DFT results

We ran ωB97X-D3(BJ) on gaseous Hf(MeCp)Me (name: methyl(methylcyclopentadienyl)hafnium) and found that its minimum Hf–C distance between central atom and ligand is 2.227 angstrom, its longest Hf–C distance from the central atom to a ligand is 2.550 angstrom and its C-Hf-MeCp angle is 179 degrees.
When gaseous HfCp(NMe2)2 (name: (cyclopentadienyl)bis(dimethylamido)hafnium) is calculated with ωB97X-D3(BJ), the minimum Hf–C distance between central atom and ligand is 2.460 angstrom, the longest Hf–C distance from the central atom to a ligand is 2.555 angstrom, the minimum Hf–N distance between central atom and ligand is 2.049 angstrom, the longest Hf–N distance from the central atom to a ligand is 2.059 angstrom, the narrowest Cp-Hf-N angle is 116 degrees and the maximum Cp_cent–Hf–N angle is 129 degrees.